Calculated properties

When S substituting for As in KLi2As in R-3m (1 in 16) is calculated with DFT (r2SCAN) (remark: doubtful), the net spin moment of the cell is 0.000 μB and the largest spin moment on one atom is 0.000 μB.
When Zn substituting for Ga (site 1 of 5) in InGa5PSb5 in P3m1 (1 in 20) is calculated with hybrid DFT (HSE06) (remark: doubtful), the net spin moment of the cell is 0.000 μB and the largest spin moment on one atom is 0.000 μB.